Simulation summary

crystal; case; method; remark; result
amorphous SiO2 with 4.1 OH per nm²; "etch step (*O)SiF3 + HCl(g) + H2O(g) → *OH + H2O(g) + SiClF3(g) (HCl breaking the last Si-O back bond, with H2O as the proton's relay; once the site has reacted with 2 HF), at a site where one Si atom starts bonded to F at 1.56, F at 1.57, F at 1.57, O at 1.60 Å, 1.45 nm² cell"; transition-state theory on HSE06-D3(BJ)//r2SCAN+rVV10; "r2SCAN+rVV10 missed its lab check on barriers; one patch of a glass that a learned potential made; one site of one small amorphous model; the products lie above the transition state; the surface is metastable, as it has a lower form"; "log10 of the rate constant of crossing the barrier in s⁻¹ (from the adsorbed state, 25 °C) -5.0; log10 of the rate constant of crossing the barrier in s⁻¹ (from the adsorbed state, 250 °C) 2.2; log10 of the rate constant of crossing the barrier in s⁻¹ (from the adsorbed state, 600 °C) 6.1"
β-Si3N4(0001) with 6.0 NH2 and 6.0 NH per nm²; "reaction N-H* + N-Si(NH2)3* → (N)2Si(NH2)2* + NH3 (condensation; following N-H* + SiCl4 → N-SiCl3* + HCl and then N-SiCl3* + NH3 → N-SiCl2(NH2)* + HCl and then N-SiCl2(NH2)* + NH3 → N-SiCl(NH2)2* + HCl and then N-SiCl(NH2)2* + NH3 → N-Si(NH2)3* + HCl; the grafted Si is bonded to one NH of the surface), 1.50 nm² cell"; transition-state theory on HSE06-D3(BJ)//r2SCAN+rVV10 with a ωB97M-V cluster correction; "not checked against measurements; a higher saddle may lie on the way"; "log10 of the rate constant of crossing the barrier in s⁻¹ (100 °C) -16.9; log10 of the rate constant of crossing the barrier in s⁻¹ (200 °C) -10.9; log10 of the rate constant of crossing the barrier in s⁻¹ (300 °C) -7.0; log10 of the rate constant of crossing the barrier in s⁻¹ (400 °C) -4.2"